First-principles data

| compound | symmetry | method | result | observed |
|---|---|---|---|---|
| InFe3O6 | R3 | PET-OMat-S (machine-learned potential) | C44 65.28 GPa; Hill-averaged Poisson ratio 0.323; polycrystalline longitudinal sound velocity 6.862 km/s; isotropic aggregate VS 3.511 km/s; elastic-constant Debye temperature TD 523.2 K | - |
| ordered In0.25Ga0.75Sb | P-4m2 | PBEsol | C44 32.57 GPa; Hill-averaged Poisson ratio 0.274; theoretical Vickers hardness (Hv, empirical model) 3.901 GPa; polycrystalline longitudinal sound velocity 3.851 km/s; isotropic aggregate VS 2.149 km/s; elastic-constant Debye temperature TD 229.0 K | - |
| ordered AlP0.5As0.5 | P3m1 | GFN1-xTB (tight binding) | C44 28.13 GPa; Hill-averaged Poisson ratio 0.294; theoretical Vickers hardness (Hv, empirical model) 4.956 GPa; polycrystalline longitudinal sound velocity 6.036 km/s; isotropic aggregate VS 3.259 km/s; elastic-constant Debye temperature TD 389.6 K | - |
| Mg3PH3 | Pm-3m | PBEsol | C44 33.61 GPa | - |
| ordered Mg0.8Cd0.2O | I4/mmm | SevenNet-l3i5 (machine-learned potential) | C44 84.09 GPa; Hill-averaged Poisson ratio 0.276; polycrystalline longitudinal sound velocity 7.535 km/s; isotropic aggregate VS 4.190 km/s; elastic-constant Debye temperature TD 631.1 K | - |
| ordered Sn0.2Si0.8C | P3m1 | PET-OMAD-S (machine-learned potential) | C44 115.9 GPa | - |
| chalcopyrite cadmium tin diarsenide | - | PET-OMAD-S (machine-learned potential) | C44 33.05 GPa; Hill-averaged Poisson ratio 0.302; polycrystalline longitudinal sound velocity 3.918 km/s; isotropic aggregate VS 2.086 km/s; elastic-constant Debye temperature TD 228.5 K | transverse speed of sound = 2.06 km/s, Debye temperature = 223 K (from elastic constants) |
| RhNi2Fe3 | P3m1 | PET-OMat-S (machine-learned potential) | C44 46.91 GPa | - |